When the surface reaction AlCl2* → AlCl* + Cl* on the Al-terminated γ-TiAl(110) surface is calculated with optB88-vdW//rev-vdW-DF2 (remark: the same calculation in rev-vdW-DF2 missed its lab check), the E_TS − E_IS, with the adsorbed reactant as initial state is 0.30 eV.
We ran RPBE//rev-vdW-DF2 on SiI2N(C(CH3)(NCH3))(CH3) adsorbed on Sc/Si-terminated ScSi(010) (axes c < a < b) (remark: the same calculation in rev-vdW-DF2 missed its lab check; the program warned about an electronic state; some starts fell apart, so it may be short-lived) and found that its E_form relative to CH4, NH3, SiH4, HI and H2 gases is 3.50 eV.